Simulation summary

CsCdSb [No. 194] | hybrid DFT (HSE06) | calculated band gap 0.64 eV